Computed values

[DD-r2SCAN] baddeleyite-type hafnium oxide, complex of a Si atom occupying a Hf lattice site and interstitial H, net spin 0 μB at charge +1 and 1 μB at charge 0 (remark: one charge is never the lowest (negative U); one vibration describes it poorly; from an extrapolated curve; such barriers missed their lab check, and real ones can be far lower): electron capture barrier Eb (classical, CCD, initial charge state q = +1) = 0.18 eV, Marcus-theory energy barrier to electron capture, initial charge +1 = 0.13 eV